Compound & Case & Theory & Minimum W–Cl distance between central atom and ligand [Å] & Maximum centre-to-ligand W–Cl distance [Å] & W-O internuclear distance [Å] & Minimum Cl-W-Cl angle [degrees] & Maximum Cl–W–Cl valence angle [degrees] & Smallest Cl–W–O bond angle [degrees] \\
\hline
gaseous WCl5(thf)⁺ & singlet, cation of: pentachloro(tetrahydrofuran)tungsten & ωB97X-D3(BJ) & 2.192 & 2.252 & 2.146 & 89 & 169 & 84 \\